crystal, symmetry, case, method, result
Sr2YRh4Sb3, P-4m2, "neutral Sb vacancy (5-fold site), 30-atom cell", r2SCAN, density of states within about 0.4 eV of the Fermi energy 0.596 states/eV per atom
TaW2Mo(010) surface, "Imm2, orthorhombic", film thickness 9.0 Å, r2SCAN+SOC, calculated Eg 0.00 eV
Sc5Se8, "C2/m, monoclinic", "neutral scandium self-interstitial, 26-site supercell", r2SCAN, density of states within about 0.4 eV of the Fermi energy 0.273 states/eV per atom
CuPtF6, "R-3, rhombohedral", -, r2SCAN, length of lattice vector a 4.943 Å; lattice constant c 13.75 Å
Fr3OI(10-10) surface, "P63/mmc, hexagonal", film thickness 14.1 Å, HSE06, calculated minimum vertical band gap 2.360 eV
Ni4Cu5, "I4/mmm, tetragonal", -, PET-OMat-S (machine-learned potential), B0 171 GPa
ThP2S6, P42/m, "neutral P vacancy, 36-atom cell", SOGGA, net magnetic moment of the simulation cell (spin only) 1 Bohr magnetons; largest single-site spin moment (m_max) 0.246 Bohr magnetons
PtPd6Au2, "C2/m, monoclinic", -, MACE-MPA-0 (machine-learned potential), E_f -0.04 eV per atom
Zr4TiSn3O16, "Pmm2, orthorhombic", -, HSE06, calculated Eg 3.62 eV
ZrCoGa, "P-62m, hexagonal", -, r2SCAN, density of states within about 0.2 eV of the Fermi energy 0.655 states/eV per atom
MgY2Sn9, P4/mmm, -, r2SCAN+D3(BJ)-ATM, density of states within about 0.4 eV of the Fermi energy 0.446 states/eV per atom
NaLiPb2S3, "Cm, monoclinic", -, r2SCAN, harmonic mean of the directional hole effective masses 1.375 mₑ; VRH shear modulus G 15.31 GPa; Young's modulus E in the Hill approximation 37.86 GPa; polycrystalline Poisson's ratio ν (Hill average) 0.236; longitudinal sound speed in the polycrystalline material 3.005 km s⁻¹; polycrystalline transverse sound velocity 1.765 km s⁻¹